First-principles data

bare Si(100), with buckled dimers (p(2×2)), F atom (bonded to Ta; F-Ta 1.88 Å; one of 3 alike) of intact adsorbed TaF5, coverage 0.85 per nm² by PBEsol ΔSCF on r2SCAN+rVV10 geometries (remark: not checked against measurements; partly dissociated, with a bond stretched by over 18%; less sure, as electrons probably drifted into a level that the hole pulls down) -> core-level F 1s binding-energy shift (relative to F bonded to Ta in gaseous TaF5, 1.84 Å from its heavy neighbour) -2.90 eV
clean α-Al2O3(0001), F atom (in F5Mo; bonded to Mo; one of 2 alike) of the adsorbed product of the step MoF6 → MoF5* + F*, surface coverage 0.73 nm⁻² by r2SCAN ΔSCF on r2SCAN+rVV10 geometries (remark: not checked against measurements; the product may have lower forms; less sure, as electrons probably drifted into a level that the hole pulls down) -> core-level F 1s binding-energy shift (relative to F bonded to Mo in gaseous MoF6) -3.50 eV, final-state (screening) part of the F 1s shift (relative to F bonded to Mo in gaseous MoF6) -1.73 eV
amorphous HfO2 surface with OH at an areal density of 6.7 nm⁻², F atom (bonded to Si) of intact adsorbed SiF4, surface coverage 0.84 nm⁻² by HSE06 ΔSCF on r2SCAN+rVV10 geometries (remark: not checked against measurements; one small patch, and a learned potential made the glass) -> core-level F 1s binding-energy shift (relative to F bonded to Si in gaseous SiF4) -4.75 eV
quartz (SiO2) (P3_221), F_O-F_O associate, charge 0, atom: F with 1 Si at 1.58 Å, part of the defect by HSE06 ΔSCF on r2SCAN geometries (remark: such values missed their lab check, which had only other elements) -> core-level F 1s binding-energy shift (relative to F on O's site at charge +1) -3.84 eV
monoclinic InGaZnO4 (P2/m), F_O-N_O associate, Ga and Zn ordered in rows, charge 0, on the O site with 2 Ga at 1.88 to 2.15 Å and 2 Zn at 1.97 Å and the O site with 2 Ga at 1.89 to 1.90 Å and 2 Zn at 1.99 to 2.34 Å, atom: F with 1 Ga at 1.92 Å and 2 Zn at 2.06 to 2.22 Å, part of the defect by PBEsol ΔSCF on r2SCAN geometries (remark: such values missed their lab check, which had only other elements) -> core-level F 1s binding-energy shift (relative to F on O's site at charge +1) -0.23 eV
clean TiN(100), F atom (bonded to C) of intact adsorbed CF3COOH, surface coverage 0.86 nm⁻² by r2SCAN ΔSCF on r2SCAN+rVV10 geometries (remark: not checked against measurements; at best metastable, as a reacted form is lower; the hole is probably overscreened in this small cell) -> core-level F 1s binding-energy shift (relative to F bonded to C in gaseous CF3COOH, after adding the adsorbate-free surface's work function) -2.21 eV, final-state (screening) part of the F 1s shift (relative to F bonded to C in gaseous CF3COOH, after adding the adsorbate-free surface's work function) -1.85 eV
Si3N4(0001) (β phase, NH2: 6.0 nm⁻², NH: 6.0 nm⁻²), F atom (no bond to the surface; accepting 4 H bonds from N) of reacted XeF2 (split into Xe (with no bond to the surface), F (with no bond to the surface) and F (on Si)), surface coverage 0.67 nm⁻² by PBEsol ΔSCF on r2SCAN+rVV10 geometries (remark: not checked against measurements; other products may be lower) -> core-level F 1s binding-energy shift (relative to F bonded to Xe in gaseous XeF2) -5.87 eV
clean Ru(0001), F atom (in F5W; bonded to W, and to Ru of the surface; F-W 1.97 Å, F-surface Ru 2.21 Å; one of 2 alike) of the adsorbed product of the step WF6 → WF5* + F*, surface coverage 0.99 nm⁻² by r2SCAN ΔSCF on r2SCAN+rVV10 geometries (remark: not checked against measurements; the product may have lower forms) -> core-level F 1s binding-energy shift (relative to F bonded to W in gaseous WF6, after adding the adsorbate-free surface's work function) -3.94 eV, initial-state part of the F 1s shift (relative to F bonded to W in gaseous WF6, after adding the adsorbate-free surface's work function) -1.03 eV, final-state (screening) part of the F 1s shift (relative to F bonded to W in gaseous WF6, after adding the adsorbate-free surface's work function) -2.91 eV
clean RuAl(110), F atom (bonded to Si; one of 2 alike) of intact adsorbed SiF2, surface coverage 1.00 nm⁻² by PBEsol ΔSCF on r2SCAN+rVV10 geometries (remark: not checked against measurements) -> core-level F 1s binding-energy shift (relative to F bonded to Si in gaseous SiF2, after adding the adsorbate-free surface's work function) -3.47 eV
bare NiSi (010) substrate (Pnma axes, b < a, c), F atom (in F5W; bonded to W; F-W 1.89 Å) of reacted WF6 (split into F5W (on Si) and F (on Si)), surface coverage 0.89 nm⁻² by RPBE ΔSCF on r2SCAN+rVV10 geometries (remark: not checked against measurements; the thin slab distorts; the surface is metastable, as it has a lower form; other products may be lower) -> core-level F 1s binding-energy shift (relative to F bonded to W in gaseous WF6, after adding the adsorbate-free surface's work function) -3.51 eV